Q: What does PBEsol+DMFT give for Co2ZrSi2 (I4/mmm)?
A: The maximum long-time d-shell magnetic moment in the paramagnetic phase is 0.121 Bohr magnetons and the largest equal-time local magnetic moment of any d shell is 1.354 Bohr magnetons.